We ran rev-vdW-DF2 on Hf7Nb12Mo2W7C21 [R3] (far pair) and found that its N(E) within ~0.4 eV of E$_{F}$ is 0.329 states/eV per atom.